r²SCAN predicts that the 11 O atoms (those within 4 Å of the defect) at interstitial H (charge -1; as H on metal; nearest metals Ga at 1.6 Å, Zn at 1.7 Å, Ga at 3.1 Å, Ga at 3.1 Å and Ga at 3.1 Å) in amorphous InGaZnO4 of low density (5.53 g/cm³) (remark: not checked against measurements; a learned potential made the glass; usually not the lowest form at this charge; without the cell's charged background, about 0.2 eV higher per unit of positive charge) has a mean initial-state chemical shift in O 1s binding energy with respect to the same sites in the defect-free host of -0.06 eV.

r²SCAN gives the 14 non-hydroxyl O atoms (those within 4 Å of the defect) at interstitial H (charge -1; as a hydroxyl; nearest metals Ga at 2.4 Å, Zn at 2.6 Å, Zn at 2.8 Å, In at 2.9 Å and Ga at 3.0 Å) in amorphous In-Ga-Zn-O (In:Ga:Zn = 4:2:3) (remark: not checked against measurements; a learned potential made the glass; metals trap two of the electrons, and in HSE06 such forms are almost never as stable as charge +1; without the cell's charged background, about 0.2 eV higher per unit of positive charge) a mean initial-state chemical shift in O 1s binding energy with respect to the same sites in the defect-free host of 0.02 eV.

r²SCAN gives the 12 O atoms (those within 4 Å of the defect) at an O vacancy (charge +2; the missing O was bonded to 2 In and 2 Zn; nearest metals Zn at 2.1 Å, In at 2.4 Å, In at 2.5 Å, Zn at 2.5 Å and In at 3.2 Å) in amorphous In-Ga-Zn oxide (In:Ga:Zn = 3:1:2) (remark: not checked against measurements; a learned potential made the glass; without the cell's charged background, about 0.2 eV higher per unit of positive charge) a mean initial-state chemical shift in O 1s binding energy with respect to the same sites in the defect-free host of 0.24 eV.

r²SCAN predicts that the 12 O atoms (those within 4 Å of the defect) at an O vacancy (charge +2; the missing O was bonded to 4 In; nearest metals In at 2.1 Å, In at 2.2 Å, In at 2.3 Å, In at 2.7 Å and In at 3.5 Å) in am-In2O3 (remark: not checked against measurements; a learned potential made the glass; the structure isn't a minimum in HSE06; includes a lasting rearrangement of the glass; without the cell's charged background, about 0.2 eV higher per unit of positive charge) has a mean initial-state chemical shift in O 1s binding energy with respect to the same sites in the defect-free host of 0.24 eV.

r²SCAN predicts that the 12 O atoms (those within 4 Å of the defect) at an O vacancy holding one H (charge +1; as H on metal; the missing O was bonded to 1 In and 3 Zn; nearest metals Zn at 1.6 Å, Zn at 2.3 Å, In at 2.3 Å, Zn at 2.9 Å and Zn at 3.6 Å) in amorphous indium zinc oxide with an atomic In:Zn ratio of 1:2 (remark: not checked against measurements; a learned potential made the glass; includes a lasting rearrangement of the glass; without the cell's charged background, about 0.2 eV higher per unit of positive charge) has a mean initial-state chemical shift in O 1s binding energy with respect to the same sites in the defect-free host of -0.08 eV.

r²SCAN predicts that the 10 non-hydroxyl O atoms (those within 4 Å of the defect) at interstitial H (charge -1; as a hydroxyl; nearest metals Zn at 2.5 Å, In at 2.7 Å, Ga at 2.7 Å, Ga at 2.9 Å and Ga at 3.0 Å) in amorphous In-Ga-Zn oxide (In:Ga:Zn = 2:1:2) (remark: not checked against measurements; a learned potential made the glass; it may ionize in a larger cell; metals trap two of the electrons, and in HSE06 such forms are almost never as stable as charge +1; includes a lasting rearrangement of the glass; without the cell's charged background, about 0.2 eV higher per unit of positive charge) has a mean initial-state chemical shift in O 1s binding energy with respect to the same sites in the defect-free host of -0.05 eV.

r²SCAN gives the 84 O atoms in amorphous In-Ga-Zn-O (In:Ga:Zn = 1:1:4) (defect-free, quenched sample 2) (remark: not checked against measurements; a learned potential made the glass) an average initial-state chemical shift in O 1s binding energy for the 3 atoms coordinated to 3 In and 1 Zn, with respect to the mean over all oxygen atoms of -0.19 eV, an average O 1s binding energy of the 4 atoms bound to 1 In, 1 Ga and 1 Zn relative to that of all O atoms (initial-state approximation) of -0.18 eV, an average O 1s binding energy of the 9 atoms bound to 1 In, 1 Ga and 2 Zn relative to that of all O atoms (initial-state approximation) of -0.02 eV, an average initial-state chemical shift in O 1s binding energy for the 17 atoms coordinated to 1 In and 3 Zn, with respect to the mean over all oxygen atoms of 0.00 eV, a mean initial-state ΔEB(O 1s) for the 5 sites with O–Zn coordination number 3 (zero at the mean of all O sites) of -0.44 eV and a mean initial-state ΔEB(O 1s) for the 11 sites with O–Zn coordination number 4 (zero at the mean of all O sites) of -0.04 eV.

r²SCAN gives the 90 O atoms in amorphous In-Ga-Zn-O (In:Ga:Zn = 1:1:2) (defect-free, quenched sample 6) (remark: not checked against measurements; a learned potential made the glass) an average initial-state chemical shift in O 1s binding energy for the 10 atoms coordinated to 2 Ga and 1 Zn, with respect to the mean over all oxygen atoms of -0.01 eV, an average initial-state chemical shift in O 1s binding energy for the 3 atoms coordinated to 2 Ga and 2 Zn, with respect to the mean over all oxygen atoms of 0.83 eV, an average initial-state chemical shift in O 1s binding energy for the 6 atoms coordinated to 1 Ga and 2 Zn, with respect to the mean over all oxygen atoms of -0.26 eV, an average initial-state chemical shift in O 1s binding energy for the 5 atoms coordinated to 2 In and 1 Ga, with respect to the mean over all oxygen atoms of -0.12 eV, an average O 1s binding energy of the 6 atoms bound to 2 In, 1 Ga and 1 Zn relative to that of all O atoms (initial-state approximation) of 0.13 eV and an average initial-state chemical shift in O 1s binding energy for the 15 atoms coordinated to 2 In and 2 Zn, with respect to the mean over all oxygen atoms of -0.03 eV.

r²SCAN predicts that the 11 O atoms (those within 4 Å of the defect) at interstitial H (charge -1; as H on metal; nearest metals In at 1.9 Å, In at 2.0 Å, In at 2.2 Å, Zn at 2.9 Å and In at 3.5 Å) in amorphous In-Ga-Zn-O (In:Ga:Zn = 5:1:6) (remark: not checked against measurements; a learned potential made the glass; usually not the lowest form at this charge; includes a lasting rearrangement of the glass; without the cell's charged background, about 0.2 eV higher per unit of positive charge) has a mean initial-state chemical shift in O 1s binding energy with respect to the same sites in the defect-free host of -0.06 eV.

r²SCAN predicts that the 12 O atoms (those within 4 Å of the defect) at an O vacancy (charge 0; the missing O was bonded to 3 Ga; nearest metals Ga at 1.6 Å, Ga at 1.6 Å, Ga at 2.4 Å, Ga at 3.2 Å and Zn at 3.4 Å) in amorphous In-Ga-Zn-O (In:Ga:Zn = 1:2:1) (remark: not checked against measurements; a learned potential made the glass) has a mean initial-state chemical shift in O 1s binding energy with respect to the same sites in the defect-free host of -0.02 eV.

PBEsol on HSE06 geometries predicts that the model's 5 O atoms bonded to one Hf and one Si in the amorphous SiO2 on the channel's upper face in a stack of La-doped HfO2/SiO2 dielectric stack on the (001) surface of silicon (remark: atoms' shifts narrowly missed their lab check; one small model of the interface) has a mean ΔEB(O 1s) (initial state, relative to mean EB inside amorphous SiO2 on the channel top surface) of -0.75 eV, a minimum initial-state O 1s BE shift vs. the mean BE inside a-SiO2 on the channel's top face of -1.04 eV and a max. initial-state O 1s BE shift vs. the mean line inside a-SiO2 on the channel's top face of -0.41 eV.

r²SCAN gives the 13 non-hydroxyl O atoms (those within 4 Å of the defect) at interstitial H (charge -1; as a hydroxyl; nearest metals Zn at 2.4 Å, Zn at 2.6 Å, Zn at 2.7 Å, Zn at 2.7 Å and Zn at 2.9 Å) in amorphous indium zinc oxide with an atomic In:Zn ratio of 1:1 (remark: not checked against measurements; a learned potential made the glass; it may ionize in a larger cell; metals trap two of the electrons, and in HSE06 such forms are almost never as stable as charge +1; includes a lasting rearrangement of the glass; without the cell's charged background, about 0.2 eV higher per unit of positive charge) a mean initial-state chemical shift in O 1s binding energy with respect to the same sites in the defect-free host of 0.00 eV.

r²SCAN predicts that the 13 O atoms (those within 4 Å of the defect) at an O vacancy (charge +2; the missing O was bonded to 2 Ga and 1 Zn; nearest metals Ga at 2.0 Å, Zn at 2.4 Å, Ga at 2.9 Å, Ga at 3.0 Å and Ga at 3.1 Å) in amorphous gallium zinc oxide with an atomic Ga:Zn ratio of 5:1 (remark: not checked against measurements; a learned potential made the glass; includes a lasting rearrangement of the glass; without the cell's charged background, about 0.2 eV higher per unit of positive charge) has a mean initial-state chemical shift in O 1s binding energy with respect to the same sites in the defect-free host of 0.19 eV.

r²SCAN predicts that the 10 non-hydroxyl O atoms (those within 4 Å of the defect) at interstitial H (charge +1; as a hydroxyl; nearest metals Ga at 2.4 Å, Zn at 2.7 Å, Zn at 2.8 Å, Zn at 2.9 Å and Ga at 3.0 Å) in amorphous In-Ga-Zn-O (In:Ga:Zn = 3:1:1) (remark: not checked against measurements; a learned potential made the glass; without the cell's charged background, about 0.2 eV higher per unit of positive charge) has a mean initial-state chemical shift in O 1s binding energy with respect to the same sites in the defect-free host of 0.14 eV.

r²SCAN predicts that the 12 O atoms (those within 4 Å of the defect) at an O vacancy (charge +2; the missing O was bonded to 2 In, 1 Ga and 1 Zn; nearest metals Ga at 2.1 Å, In at 2.3 Å, Zn at 2.5 Å, In at 2.7 Å and Ga at 3.6 Å) in amorphous In-Ga-Zn-O (In:Ga:Zn = 1:3:2) (remark: not checked against measurements; a learned potential made the glass; includes a lasting rearrangement of the glass; without the cell's charged background, about 0.2 eV higher per unit of positive charge) has a mean initial-state chemical shift in O 1s binding energy with respect to the same sites in the defect-free host of 0.18 eV.

r²SCAN gives the 12 O atoms (those within 4 Å of the defect) at an O vacancy (charge 0; the missing O was bonded to 3 In and 2 Zn; nearest metals In at 1.5 Å, Zn at 2.2 Å, Zn at 2.3 Å, In at 2.6 Å and In at 2.6 Å) in amorphous indium zinc oxide with an atomic In:Zn ratio of 1:5 (remark: not checked against measurements; a learned potential made the glass) a mean initial-state chemical shift in O 1s binding energy with respect to the same sites in the defect-free host of 0.23 eV.